Formula, System, Functional, a-axis length [Å], Density [g cm⁻³], Average nearest-neighbor distance [Å], Shortest Sn nearest-neighbour distance [Å], Distance from Sn to its farthest first-shell neighbor [Å], Change in cell volume [%], measured
rock salt tin(II) telluride, at 3 GPa, PBEsol, 6.170, 6.966, 3.085, 3.085, 3.085, -5.457, "SnTe (fcc, Fm-3m) at ambient pressure: a = 6.313 Å (298 K); SnTe (rock salt, Fm-3m) at ambient pressure: density = 6.44 g/cm³ (300 K)"